Calculated properties

compound & space group & system & theory & remark & result & expt. \\
\hline
fluorite-type cobalt disilicide(111) & - & 12.3 Å film & DFT-PBE & - & density of states within about 0.2 eV of the Fermi level 0.518 states/eV per atom & - \\
anatase-type zirconia & I4_1/amd & - & DFT-PBE & - & lattice constant a 4.032 Å; lattice constant c 10.76 Å; density 4.680 g/cm³; mean distance to the nearest neighbour 2.083 Å; shortest distance between two atoms 2.083 Å & ZrO2 (baddeleyite, P21/c): density = 5.85 g/cm³ \\
PdNi7Ge4Si4 & Pm & - & DFT-r2SCAN & - & density of states within about 0.4 eV of the Fermi level 0.292 states/eV per atom & - \\
Ni2FePt & P4/mmm & - & DFT-PBEsol & - & volume 12 Å³/atom & - \\
Bi2P2Te3 & C2/m & - & SevenNet-l3i5 (machine-learned potential) & - & volume 29 Å³/atom & - \\
Cs2MgCdBr6 & P-3m1 & - & DFT-PBE & - & hole mass (harmonic mean over directions) 1.496 m_e; highest zone-centre vibration of the computed cell 266.0 cm⁻¹; energy of mixing from CsCdBr3 and CsMgBr3 in the P63/mmc structure 1.443 meV/atom & - \\
BiSb3Ta4Se16 & - & sheet & DFT-PBEsol & - & mean distance to the nearest neighbour 2.614 Å; height between the outermost atoms 3.425 Å; lattice constant a 13.31 Å; lattice constant b 14.12 Å; mean distance from Sb to its 6 nearest neighbours 2.841 Å; mean distance from Bi to its 6 nearest neighbours 2.914 Å & - \\
CoPtGeSi & P21 & (001) surface, 5.5 Å film & revPBE & - & density of states within about 0.2 eV of the Fermi level 0.571 states/eV per atom & - \\
InAlO3 & R3c & - & revPBE+D3(BJ) & - & volume 10 Å³/atom & - \\
SnO (tin monoxide) & Pmn2_1 & 2D sheet, 3 layers & LAK & - & electron affinity 3.0 eV & SnO (P4/nmm): electron affinity = 3.8 eV (printed film about 4 nm thick, UPS) \\
B1 calcium oxide(001) & - & 14.2 Å film & DFT (LDA) & - & mean distance to the nearest neighbour 2.327 Å; distance between the film's outermost nuclei 11.74 Å; shortest distance between two atoms 2.306 Å & - \\
MoAsBr & - & S_{Br} center in a sheet, 1 in 12 & DFT-PBEsol & - & substitution energy -0.7 eV & - \\
Ge7Si5 & P3m1 & - & rSCAN & - & formation energy 0.0 eV/atom & - \\
Te & Pm-3m & - & PBE+D3(BJ) & - & density of states within about 0.4 eV of the Fermi level 0.583 states/eV per atom; shear modulus (Hill average) 10.28 GPa; Young's modulus (Hill average) 29.10 GPa; elastic constant C11 111.8 GPa; elastic constant C12 30.75 GPa; elastic constant C44 1.96 GPa & Te (P3121): Young's modulus = 41 GPa; Te (trigonal, P3121): shear modulus = 16 GPa \\
monoclinic lanthanum tantalate(001) & - & 11.4 Å film & DFT-PBEsol & - & ionization energy 5.6 eV & - \\
Ga2Al4AsP2Sb3 & Pm & - & PET-OMat-S (machine-learned potential) & - & volume 26 Å³/atom & - \\
Ir2Co3(001) & Immm & 19.4 Å film & BLYP & - & work function 4.0 eV & - \\
Na8Tl2Cl3F5Br2 & Pm & - & BLYP & doubtful: it includes the strain energy of another functional's geometry & formation energy -2.2 eV/atom & - \\
CdZrN2 & R-3m & - & PET-MAD-S 1.6 (machine-learned potential) & - & elastic constant C44 43.36 GPa; Poisson's ratio (Hill average) 0.306 & - \\
Ba2AlNbO6 (barium aluminum niobate) & P4/mmm & neutral V_{O} center (next to 1 Al and 1 Nb), 30-atom cell, from the pure elements & MACE-MPA-0+D3(BJ) (machine-learned potential) & - & formation energy 5.0 eV & - \\
Pt3Cd & Pm-3m & neutral V_{Pt} center, 32-atom cell, Pt-rich & DFT-r2SCAN & - & formation energy 1.1 eV & - \\
gamma-indium monoselenide & R3m & 2D sheet, 3 layers & PBE+D3(BJ) & - & computed smallest direct gap 0.837 eV & bulk InSe (rhombohedral, R3m): smallest direct gap = 1.35 eV \\
PdSn4(001) & Ccce & 9.8 Å film & revPBE & - & surface energy 0.6 J/m2 & - \\
SiGe & Pm & - & DFT-PBE & - & lattice constant a 6.859 Å; lattice constant b 3.961 Å; lattice constant c 9.697 Å; density 3.809 g/cm³; mean distance to the nearest neighbour 2.400 Å; β of the conventional cell 90.01 ° & - \\
WRuO4 & Cmmm & - & DFT-PBEsol & without LO-TO splitting & highest zone-center phonon frequency 773 cm-1 & - \\
MoReS4 & Pm & - & r2SCAN+rVV10 & - & volume 18 Å³/atom & - \\
B3AlP2As2(010) & Cm & 8.5 Å film & DFT (LDA) & - & ionization energy 5.3 eV & - \\
3R-MoSSe & R3m & sheet, 2 layers & r2SCAN+rVV10 & doubtful & electron affinity 3.9 eV & - \\
Sr2HfTiO6(100) & I4/m & 8.4 Å film & PBE+U & - & electron affinity 2.6 eV & - \\
PdNiGeSi & Pm & Al_{Ge} center (next to 2 Ge, 2 Ni and 4 Pd), 1 in 8 & DFT-PBE & - & density of states within about 0.4 eV of the Fermi level 0.284 states/eV per atom & - \\
WMo2S3Se3 & Cm & - & HSE06@PBE & - & computed smallest direct gap 1.974 eV & - \\
WSSe & R3m & sheet, 1 layer & DFT (LDA) & doubtful & ionization energy 6.0 eV & - \\